r2SCAN+rVV10 run on tetragonal polymorph of HfO2 (P42/nmc) with 6.25% of its cation sites taken by Sr and 6.25% by W, zero stress, one Hf28Sr2W2O64 special quasirandom structure (SQS) (remark: the tetragonal cell is distorted, and is tetragonal only on average) finished: mean Bader charge of Sr = 1.59 e, mean Bader charge of Hf = 2.73 e, mean Bader charge of W = 3.09 e, mean Bader charge of O = -1.34 e